r2SCAN+rVV10 predicts that layered hexagonal (held flat) GaN with Ca on 8.33% of the cation sites and Hf on 8.33% of the cation sites (clamped to the wurtzite phase's (0001) plane at 0% biaxial strain, one quasi-random Ga40Ca4Hf4N48 cell) has a mean Bader charge on Ga atoms of 1.68 e, a mean Bader charge on Ca atoms of 1.40 e, a mean Bader charge on Hf atoms of 2.37 e and a mean Bader charge on N atoms of -1.71 e.